Simulation summary

With r²SCAN+U, we obtain for Gd2CuTiO6 (P21/m) a density of 7.47 g/cm³ and an energy above competing phases of 30 meV/atom.
With r2SCAN, we obtain for BeB2O4 (I-4) a density of 3.25 g/cm³ and a cohesive energy of 6.58 eV/atom.
With r²SCAN+rVV10, we obtain for Zn2GaAl (R-3m) a density of 6.13 g/cm³, an energy above competing phases of 60 meV/atom, a cohesive energy of 2.48 eV/atom and a states at Fermi level of 0.36 per eV per atom.
Calculations on Ti3Pt2AuO (Fd-3m) with PBEsol yield a density of 12.44 g/cm³, an energy above competing phases of 151 meV/atom and a states at Fermi level of 0.50 per eV per atom.
With r2SCAN, we obtain for SnBe2GeP4 (I-4) a density of 3.70 g/cm³, an energy above competing phases of 14 meV/atom and a cohesive energy of 3.84 eV/atom.
With r2SCAN, we obtain for lithium metavanadate (P21) a density of 2.53 g/cm³, an energy above competing phases of 47 meV/atom and a cohesive energy of 5.42 eV/atom. When LiVO3 (monoclinic, C2/c) is measured, the density is 3.0005 g/cm³.
Calculations on HgGe3Si4As2 (C2) with r²SCAN+rVV10 yield a density of 5.09 g/cm³, an energy above competing phases of 96 meV/atom and a cohesive energy of 3.78 eV/atom.
Calculations on Al3SiCN3 (P3m1) with r2SCAN yield a density of 3.25 g/cm³, an energy above competing phases of 24 meV/atom and a cohesive energy of 5.95 eV/atom.